Simulation summary

When a (110)-oriented RuPtNi2Al2 surface (space group P4mm, no. 99) (slab thickness = 9.9 Å) is calculated with optB86b-vdW, the theoretical band gap is 0.00 eV.

Experimentally, SrUO4 (R-3m) has a = 3.99, c = 18.37 Å. We ran r2SCAN on rhombohedral SrUO4 and found that its lattice constant a is 3.921 Å and its lattice constant c is 18.55 Å.

When a (11-20)-oriented MgCuP surface (space group P6_3mc, no. 186) (slab thickness = 5.9 Å) is calculated with HSE12s (remark: doubtful: the cells may differ in a second way, such as a distortion that only some of them made, so their differences needn't come from the stated change), the theoretical band gap is 1.98 eV.

When a (11-20)-oriented ordered MgS0.5Te0.5 surface (space group R3m, no. 160) (slab thickness = 10.6 Å) is calculated with HSE06, the surface energy is 0.33 J/m2.

We ran r2SCAN on a (10-10)-oriented CrIr5 surface (space group P-62m, no. 189) (slab thickness = 12.2 Å) (remark: doubtful: the cells may be in different spin or electronic states, so their differences needn't come from the stated change) and found that its work function is 5.04 eV.

When a (001)-oriented BaPdZn2 surface (space group Cmcm, no. 63) (slab thickness = 7.6 Å) is calculated with PBEsol, the surface energy is 0.78 J/m2.

When a neutral Zn vacancy (site 4 of 4) in CdZn4Te5 (space group Cm) (30-atom cell) is calculated with r2SCAN (remark: doubtful: the moment doesn't fit the electron count, so bands are partly filled on this k-mesh), the net spin moment of the cell is 0.731 μB and the largest spin moment on one atom is 0.073 μB.

When a sheet of ZnSn3O4 is calculated with PBEsol (remark: doubtful), the electron affinity is 2.54 eV.

When LaAuAl5Ga (space group P4mm) is calculated with WC (remark: doubtful: it includes the strain energy of another functional's geometry), the energy of mixing from LaAuGa6 and LaAuAl6 in the P4/mmm structure is -52.97 meV/atom.

We ran HSE06 on VTi3C3N (space group R3m, no. 160) and found that its theoretical band gap is 0.00 eV.

We ran r2SCAN on Nb3Sb (space group Pm-3n, no. 223) and found that its density of states within about 0.4 eV of the Fermi level is 0.667 states/eV per atom.

We ran HSE06 on Ba2MgF6 (space group P-3m1, no. 164) and found that its theoretical band gap is 9.54 eV.

We ran LDA on a neutral Si vacancy in HfTiSi (space group Pnma) (24-atom cell) and found that its density of states within about 0.4 eV of the Fermi level is 1.029 states/eV per atom.

When Na5H4F (space group C2/m) is calculated with HSE06, the lattice constant a is 11.18 Å, the lattice constant b is 3.370 Å, the lattice constant c is 8.257 Å, the density is 1.694 g/cm³, the mean distance to the nearest neighbour is 2.365 Å and the β of the conventional cell is 119.6 °.

We ran mBEEF on the Hf_K defect in KNbO3 (space group Pm, no. 6) (substituted fraction x = 1/6) (remark: doubtful) and found that its net spin moment of the cell is 0.948 μB.

We ran MGGAC on the In_Ta defect in Ta2O5 (space group Pmmn, no. 59) (12.5% In doping) (remark: doubtful) and found that its net spin moment of the cell is 1.92 μB.